Ti2NbSi2 (P4/mbm); PBEsol+DMFT; maximum PM-phase persistent d-shell moment 0.055 Bohr magnetons; max. instantaneous d moment 1.752 Bohr magnetons; quasiparticle mass renormalisation 1.122
ZrNb2ReS8 (P3m1), +0.8% biaxial strain in the (0001) plane; PBEsol+DMFT; maximum PM-phase persistent d-shell moment 0.286 Bohr magnetons; max. instantaneous d moment 1.700 Bohr magnetons; quasiparticle mass renormalisation 1.164
trigonal TiTaN (P31m); PBEsol+DMFT; maximum PM-phase persistent d-shell moment 0.057 Bohr magnetons; max. instantaneous d moment 1.508 Bohr magnetons; quasiparticle mass renormalisation 1.093
cubic Mn4PdCo3 (Im-3m); PBEsol+DMFT; maximum PM-phase persistent d-shell moment 3.547 Bohr magnetons; max. instantaneous d moment 3.702 Bohr magnetons
trigonal Mn4CdMgTe6 (P3m1); PBEsol+DMFT (remark: not the ground state); maximum PM-phase persistent d-shell moment 4.825 Bohr magnetons; max. instantaneous d moment 4.843 Bohr magnetons
orthorhombic MoWC2 (Pmm2); PBEsol+DMFT; maximum PM-phase persistent d-shell moment 0.000 Bohr magnetons; max. instantaneous d moment 1.701 Bohr magnetons; quasiparticle mass renormalisation 1.031
rhombohedral Cu3Rh2 (R-3m); PBEsol+DMFT; maximum PM-phase persistent d-shell moment 0.295 Bohr magnetons; max. instantaneous d moment 1.237 Bohr magnetons; quasiparticle mass renormalisation 1.313
BeMn3Se4 (R3m), on the lattice of BeZn3Se4; PBEsol+DMFT; maximum PM-phase persistent d-shell moment 4.749 Bohr magnetons; max. instantaneous d moment 4.775 Bohr magnetons